Calculated properties

formula & symmetry & case & theory & remark & result \\
\hline
Cd1 Hg1 Pb2 Se4 & P3m1 & - & r²SCAN & - & average electron effective mass 0.14 m_0 \\
Cd2 Hg3 Te5 & I-4m2 & - & PET-OMat-S+D3(BJ) (machine-learned potential) & without LO-TO splitting & top zone-centre optical mode 151 1/cm \\
Hf1 S2 Se2 Zr1 & Pm & - & r2SCAN+rVV10 & - & crystallographic density D$_x$ 5.669 g/cm3; nearest-neighbor distance averaged over all atoms 2.587 Å \\
Be1 Mg2 Se1 Te2 & Imm2 & - & HSE06 & - & cell parameter a 4.166 Å; b 12.90 Å; cell parameter along the c axis 6.055 Å; crystallographic density D$_x$ 3.998 g/cm3; nearest-neighbor distance averaged over all atoms 2.468 Å; smallest first-neighbour distance of tellurium 2.437 Å \\
Rb4BeAsP & R3m & - & HSE06 & - & average electron effective mass 0.29 m_0 \\
Zr2PtS6 & P-31m & - & M06-2X & - & calculated minimum direct energy gap 4.381 eV; optical transition energy (median) 7.848 eV \\
Ge4 La1 Ni2 Y1 & Amm2 & ε$_{biax}$ = +0.75% in the (001) plane & r²SCAN & - & first-shell La bond distance (max.) 3.512 Å; ε$_{zz}$ (z normal to the (001) plane) -0.721 % \\
In1 Sb1 Se1 Te2 & R3m & under 6 GPa pressure & r2SCAN+D3(BJ) & - & volume per atom 26.6 Å³/atom \\